Computed values

Task: estimate the r2SCAN result for ZnGa2GeO6 (space group R3).
Answer: shear modulus 100 GPa and Young's modulus 263 GPa

Task: estimate the r2SCAN result for K2Ge2TaNbO10 (space group Pna21).
Answer: density 4.40 g/cm³

Q: What does r2SCAN give for Ti2Pd2In (space group P4/mbm)?
A: The density is 8.30 g/cm³, the energy above competing phases is 8 meV/atom, the cohesive energy is 4.52 eV/atom and the states at Fermi level is 0.71 per eV per atom.

Task: estimate the r2SCAN result for the (11-20) facet of Hf3Cu4Si2 (space group P-62m).
Answer: surface energy 2.25 J/m²

Task: estimate the HSE06 with spin-orbit coupling result for ThCuPSe (space group P3m1).
Answer: excess of the least direct gap over the band gap by HSE06 with spin-orbit coupling 0.51 eV and narrowing of HSE06's band gap by spin-orbit coupling 0.05 eV

Q: What does r2SCAN give for the (10-11) surface of BaPt3Zn2 (space group P6/mmm)?
A: The surface energy is 1.26 J/m².

In experiments on AlF3 (phase not stated), the thermal conductivity is 0.31 W/(m K) (cross-plane, 0.194-0.544 um film on sapphire).
Task: estimate the Boltzmann equation in r²SCAN result for rhombohedral AlF3 (temperature: 300).
Answer: mean lattice thermal conductivity in r2SCAN at 300 K 20.7 W/(m K), lattice thermal conductivity in its worst direction at 300 K by the Boltzmann equation in r2SCAN 18.22 W/(m K), ratio of the best direction's lattice thermal conductivity to the worst's at 300 K by the Boltzmann equation in r2SCAN 1.40, mean width of the phonons, as a share of their frequency, at 300 K by the Boltzmann equation in r2SCAN 1.04 % and share of the lattice thermal conductivity that is tunnelling between modes at 300 K by the Boltzmann equation in r2SCAN 2.57 %

Q: What does r2SCAN give for PbZr2SnSe6 (space group R-3)?
A: The net magnetic moment is 0.00 μB per atom.